Crystal & Symmetry & Theory & Volume [Å³/atom] \\
\hline
Sn2SbAs2 & R-3m & vdW-DF3-opt2 & 25.6 \\